Computed values

## Si, Co_i-Ge_Si pair, charge +1, spin 1, about C2v symmetry, nucleus: Si with 3 Si at 2.35 Å and 1 Ge at 2.39 Å, 4.58 Å from the atom with the most spin, mean of 2 alike
HSE results
remark: the isotropic part lacks core polarization
principal ²⁹Si hyperfine value (smallest in size): -2.96 MHz
principal ²⁹Si hyperfine value (middle in size): -3.10 MHz
principal ²⁹Si hyperfine value (largest in size): -4.58 MHz